Computed values

DFT (r2SCAN) gives AgPtF5 (space group C2/c) a Pt–F nearest-neighbor distance of 1.94 Å and an Ag–F nearest-neighbor distance of 2.49 Å. DFT (r2SCAN) predicts that CuMnO3F (space group Imma) has a Cu–O nearest-neighbor distance of 1.85 Å and a Mn–F nearest-neighbor distance of 1.85 Å. DFT (r2SCAN) gives WMoO4 (space group P-1) a W–O nearest-neighbor distance of 1.95 Å and a Mo–O nearest-neighbor distance of 1.99 Å. r2SCAN+rVV10 predicts that GaSBr (space group Pca2_1) has a Ga–Br nearest-neighbor distance of 2.28 Å and a Ga–S nearest-neighbor distance of 2.30 Å. r2SCAN+rVV10 gives alpha-molybdenum(VI) oxide (space group Pnma) a Mo–O nearest-neighbor distance of 1.67 Å. DFT (r2SCAN) predicts that AgNb3O8 (space group Ibam) has a Nb–O nearest-neighbor distance of 1.85 Å and an Ag–O nearest-neighbor distance of 2.48 Å. r2SCAN+rVV10 gives scandium oxychloride (ScOCl) (space group Pmmn) a Sc–O nearest-neighbor distance of 2.07 Å and a Sc–Cl nearest-neighbor distance of 2.50 Å. r2SCAN+U predicts that Zr2MoO6 (space group P-1) has a Mo–O nearest-neighbor distance of 2.01 Å and a Zr–O nearest-neighbor distance of 2.08 Å.